rhombohedral ordered SrSe₀.₅S₀.₅ (R3m, #160) / r²SCAN+rVV10 / CBM effective mass: 0.58 m₀